Relaxed structures from a DFT study of Ru (Fm-3m); in compression along [111]

They can include metastable forms, forms that only their symmetry keeps from distorting, and reference structures, such as a clean host or a free molecule. Many lattices were held, and may come from another functional.

The crystal (Ru), relaxed in r2SCAN with its compressive strain held at 0.8% and its other strains free:
{"group": "R-3m", "cell": {"a": 2.68, "c": 6.503}, "sites": [["Ru", "3a", 0, 0, 0]]}

The crystal (Ru), relaxed in r2SCAN with its compressive strain held at 2% and its other strains free:
{"group": "R-3m", "cell": {"a": 2.687, "c": 6.424}, "sites": [["Ru", "3a", 0, 0, 0]]}

The crystal (Ru), relaxed in r2SCAN with its compressive strain held at 4% and its other strains free:
{"group": "R-3m", "cell": {"a": 2.699, "c": 6.293}, "sites": [["Ru", "3a", 0, 0, 0]]}

The crystal (Ru), relaxed in r2SCAN with its compressive strain held at 6% and its other strains free:
{"group": "R-3m", "cell": {"a": 2.714, "c": 6.162}, "sites": [["Ru", "3a", 0, 0, 0]]}

The crystal (Ru), relaxed in r2SCAN with its compressive strain held at 8% and its other strains free:
{"group": "R-3m", "cell": {"a": 2.732, "c": 6.031}, "sites": [["Ru", "3a", 0, 0, 0]]}

The crystal (Ru), relaxed in r2SCAN with its compressive strain held at 10% and its other strains free:
{"group": "R-3m", "cell": {"a": 2.756, "c": 5.9}, "sites": [["Ru", "3a", 0, 0, 0]]}

The crystal (Ru), relaxed in r2SCAN with its compressive strain held at 12% and its other strains free:
{"group": "R-3m", "cell": {"a": 2.784, "c": 5.769}, "sites": [["Ru", "3a", 0, 0, 0]]}

The crystal (Ru), relaxed in r2SCAN with its compressive strain held at 16% and its other strains free:
{"group": "R-3m", "cell": {"a": 2.88, "c": 5.507}, "sites": [["Ru", "3a", 0, 0, 0]]}

The crystal (Ru), relaxed in r2SCAN with its compressive strain held at 14% and its other strains free:
{"group": "R-3m", "cell": {"a": 2.824, "c": 5.638}, "sites": [["Ru", "3a", 0, 0, 0]]}

The crystal (Ru), relaxed in r2SCAN with its compressive strain held at 15% and its other strains free:
{"group": "R-3m", "cell": {"a": 2.85, "c": 5.572}, "sites": [["Ru", "3a", 0, 0, 0]]}

The crystal (Ru), relaxed in PBEsol with its compressive strain held at 0.8% and its other strains free:
{"group": "R-3m", "cell": {"a": 2.669, "c": 6.476}, "sites": [["Ru", "3a", 0, 0, 0]]}

The crystal (Ru), relaxed in PBEsol with its compressive strain held at 2% and its other strains free:
{"group": "R-3m", "cell": {"a": 2.676, "c": 6.398}, "sites": [["Ru", "3a", 0, 0, 0]]}

The crystal (Ru), relaxed in PBEsol with its compressive strain held at 4% and its other strains free:
{"group": "R-3m", "cell": {"a": 2.688, "c": 6.267}, "sites": [["Ru", "3a", 0, 0, 0]]}

The crystal (Ru), relaxed in PBEsol with its compressive strain held at 6% and its other strains free:
{"group": "R-3m", "cell": {"a": 2.703, "c": 6.137}, "sites": [["Ru", "3a", 0, 0, 0]]}

The crystal (Ru), relaxed in PBEsol with its compressive strain held at 8% and its other strains free:
{"group": "R-3m", "cell": {"a": 2.72, "c": 6.006}, "sites": [["Ru", "3a", 0, 0, 0]]}

The crystal (Ru), relaxed in PBEsol with its compressive strain held at 10% and its other strains free:
{"group": "R-3m", "cell": {"a": 2.744, "c": 5.875}, "sites": [["Ru", "3a", 0, 0, 0]]}

The crystal (Ru), relaxed in PBEsol with its compressive strain held at 12% and its other strains free:
{"group": "R-3m", "cell": {"a": 2.772, "c": 5.745}, "sites": [["Ru", "3a", 0, 0, 0]]}

The crystal (Ru), relaxed in PBEsol with its compressive strain held at 16% and its other strains free:
{"group": "R-3m", "cell": {"a": 2.865, "c": 5.484}, "sites": [["Ru", "3a", 0, 0, 0]]}

The crystal (Ru), relaxed in PBEsol with its compressive strain held at 14% and its other strains free:
{"group": "R-3m", "cell": {"a": 2.811, "c": 5.614}, "sites": [["Ru", "3a", 0, 0, 0]]}

The crystal (Ru), relaxed in PBEsol with its compressive strain held at 14.6% and its other strains free:
{"group": "R-3m", "cell": {"a": 2.826, "c": 5.575}, "sites": [["Ru", "3a", 0, 0, 0]]}

The crystal (Ru), relaxed in RPBE with its compressive strain held at 0.8% and its other strains free:
{"group": "R-3m", "cell": {"a": 2.712, "c": 6.579}, "sites": [["Ru", "3a", 0, 0, 0]]}

The crystal (Ru), relaxed in RPBE with its compressive strain held at 2% and its other strains free:
{"group": "R-3m", "cell": {"a": 2.718, "c": 6.499}, "sites": [["Ru", "3a", 0, 0, 0]]}

The crystal (Ru), relaxed in RPBE with its compressive strain held at 4% and its other strains free:
{"group": "R-3m", "cell": {"a": 2.73, "c": 6.367}, "sites": [["Ru", "3a", 0, 0, 0]]}

The crystal (Ru), relaxed in RPBE with its compressive strain held at 6% and its other strains free:
{"group": "R-3m", "cell": {"a": 2.745, "c": 6.234}, "sites": [["Ru", "3a", 0, 0, 0]]}

The crystal (Ru), relaxed in RPBE with its compressive strain held at 8% and its other strains free:
{"group": "R-3m", "cell": {"a": 2.762, "c": 6.101}, "sites": [["Ru", "3a", 0, 0, 0]]}

The crystal (Ru), relaxed in RPBE with its compressive strain held at 10% and its other strains free:
{"group": "R-3m", "cell": {"a": 2.786, "c": 5.969}, "sites": [["Ru", "3a", 0, 0, 0]]}

The crystal (Ru), relaxed in RPBE with its compressive strain held at 12% and its other strains free:
{"group": "R-3m", "cell": {"a": 2.815, "c": 5.836}, "sites": [["Ru", "3a", 0, 0, 0]]}

The crystal (Ru), relaxed in RPBE with its compressive strain held at 16% and its other strains free:
{"group": "R-3m", "cell": {"a": 2.912, "c": 5.571}, "sites": [["Ru", "3a", 0, 0, 0]]}

The crystal (Ru), relaxed in RPBE with its compressive strain held at 14% and its other strains free:
{"group": "R-3m", "cell": {"a": 2.855, "c": 5.704}, "sites": [["Ru", "3a", 0, 0, 0]]}
